Simulation summary

compound  symmetry  system  theory  result
Sc2TeSe2  Immm, No. 71  tellurium 3d core state, reference: NiTe2, in space group 164  r2SCAN meta-GGA  binding energy below the valence band edge 571.66 eV; BE shift -0.96 eV; initial-state contribution to the core-level shift -1.86 eV; final-state contribution to the core-level shift 0.89 eV
Ba2La2NiTe2O12  R-3, No. 148  -  r2SCAN+U  cv at 298 K 0.355 kJ/(kg K)